{"compound": "BiAsO4", "space_group": "I41/a", "system": "(101) surface", "method": "r²SCAN", "ionization potential [eV]": 6.60}
{"compound": "ZnSnO2", "space_group": "P21/c", "method": "HSE", "magnetic moment per atom [Bohr magnetons per atom]": 0.00}
{"compound": "Be3Ni", "space_group": "Fm-3m", "method": "r²SCAN", "theoretical density [g/cm³]": 4.26, "energy relative to competing phases [meV per atom]": 36, "cohesive energy per atom [eV/atom]": 4.27, "density of states at the Fermi energy [per eV per atom]": 0.29}
{"compound": "SnO2", "space_group": "Pbca", "system": "temperature: 300", "method": "Boltzmann equation in r²SCAN", "average lattice thermal conductivity at 300 K from the Boltzmann transport equation with r2SCAN [W/(m·K)]": 19.35, "smallest principal value of the lattice thermal conductivity tensor at 300 K calculated with the r²SCAN functional [W/(m·K)]": 18.0, "κ_L anisotropy (max/min) at 300 K from the r²SCAN phonon BTE": 1.12, "r2SCAN BTE mode-averaged phonon linewidth normalized by frequency at 300 K [%]": 0.82, "coherence fraction κ_C/(κ_P + κ_C) at 300 K from r2SCAN BTE calculations [%]": 1.98, "experiment": "SnO2 (P42/mnm): thermal conductivity 30.3 W/(m K) (ceramic, 311 K, 98% SnO2, bulk density 6.62 g/cm3)"}